Calculated properties

At the r2SCAN level, NaSnSbO3 (No. 198) shows a magnetic moment per atom of 0.00 μB/atom.

According to PBEsol, CdZn7As8O28 (P1) has a magnetic moment per atom of 0.00 μB/atom.

At the r2SCAN level, TaPt4Zn3 (P4/mmm) shows a magnetic moment per atom of 0.00 μB/atom.

According to r2SCAN, CsHfW2Si6N12 (No. 189) has a magnetic moment per atom of 0.00 μB/atom.

According to r²SCAN+rVV10, RbCl·H2O (Pmm2) has a magnetic moment per atom of 0.00 μB/atom.

According to r²SCAN+rVV10, Sn7Te8 (P4/mmm) has a magnetic moment per atom of 0.00 μB/atom.

According to r2SCAN, Na2TaW5N8 (No. 59) has a magnetic moment per atom of 0.00 μB/atom.

According to r²SCAN+rVV10, VSbO3 (No. 62) has a magnetic moment per atom of 0.40 μB/atom.

According to r2SCAN, NaCaSbO4 (No. 91) has a magnetic moment per atom of 0.00 μB/atom.

According to r2SCAN, LaRuSi3 (No. 107) has a magnetic moment per atom of 0.00 μB/atom.

At the HSE06 level, RaRu(SO4)2 (No. 147) shows a magnetic moment per atom of 0.00 μB/atom.

According to r²SCANh, Ga16Al15Si2As31 (No. 8) has a magnetic moment per atom of 0.00 μB/atom.

At the r²SCAN+rVV10 level, Ca2Pt (No. 227) shows a magnetic moment per atom of 0.00 μB/atom.

According to r2SCAN, Sc2TaC3 (No. 164) (remark: the magnetic order is undecided) has a magnetic moment per atom of 0.04 μB/atom.

At the r²SCAN+U level, CrTi(BO3)2 (R-3) shows a magnetic moment per atom of 0.00 μB/atom.

At the r²SCAN+U level, Ca4NiCo3Si8O24 (No. 1) shows a magnetic moment per atom of 0.00 μB/atom.